Computed values

According to r2SCAN+rVV10, averaged at 300 K, SrZrO3 (strontium zirconium trioxide) (R3m) has an average hole effective mass of 1.97 m0.
According to r2SCAN+rVV10, without spin-orbit coupling, averaged at 300 K, over all directions, K2PbCr2O8 (R-3m) has an average hole effective mass of 5.55 m0.
At the r2SCAN+rVV10, averaged at 300 K level, Bi4Si3O12 (bismuth orthosilicate) (I-43d) shows an average hole effective mass of 1.80 m0.
According to r2SCAN+rVV10, averaged at 300 K, ZnHfN2 (P3m1) has an average hole effective mass of 0.58 m0.
At the r2SCAN, averaged at 300 K, over all directions level, hexagonal zinc metatitanate shows an average hole effective mass of 1.78 m0.
At the r2SCAN, averaged at 300 K, over all directions level, Hf2(CN2)N2 (P-3m1) shows an average hole effective mass of 1.40 m0.
According to r2SCAN+rVV10, without spin-orbit coupling, averaged at 300 K, over all directions, CuCdAlTe3 (Cm) has an average hole effective mass of 0.45 m0.
At the r2SCAN+rVV10, without spin-orbit coupling, averaged at 300 K, over all directions level, melilite-type dibarium magnesium disilicate shows an average hole effective mass of 9.09 m0.
At the r2SCAN+rVV10, without spin-orbit coupling, averaged at 300 K, over all directions level, MgSiAsP (I212121) shows an average hole effective mass of 0.48 m0.
At the r2SCAN+rVV10, without spin-orbit coupling, averaged at 300 K, over all directions level, ScAl(BO3)2 (R-3) shows an average hole effective mass of 2.04 m0.
At the r2SCAN+rVV10, averaged at 300 K level, Cu2MgSiSe4 (Pmn21) shows an average hole effective mass of 0.88 m0.
At the r2SCAN+rVV10, without spin-orbit coupling, averaged at 300 K, over all directions level, Mg3MoO6 (R-3) shows an average hole effective mass of 6.52 m0.
At the r2SCAN+rVV10, averaged at 300 K level, orthorhombic beryllium silicon nitride shows an average hole effective mass of 1.65 m0.
At the r2SCAN+rVV10, without spin-orbit coupling, averaged at 300 K, over all directions level, KNd2AgS4 (Cmcm) shows an average hole effective mass of 0.84 m0.
According to r2SCAN+rVV10, averaged at 300 K, zinc aluminate spinel (Fd-3m) has an average hole effective mass of 1.81 m0.
According to r2SCAN+rVV10, without spin-orbit coupling, averaged at 300 K, over all directions, Ca2GdRuO6 (C2/m) has an average hole effective mass of 4.02 m0.